Computed values

We ran B3LYP-D4/C-PCM on the intermediate in the aqueous cleavage of the Mo-O bond of MoO2(OH)-OMoO2OH (a cluster model of MoO3) by HF (2 further explicit waters, etchant at 1 mol/L, a path on which the metal first binds the new group; at this point: with the bond whole and a new group other than water on the metal) and found that its Mo-O bond distance (bond to the leaving group) is 1.936 angstrom, its new Mo–F bond length is 1.917 angstrom and its angle subtended at the central atom by the added group and the leaving group is 150 °.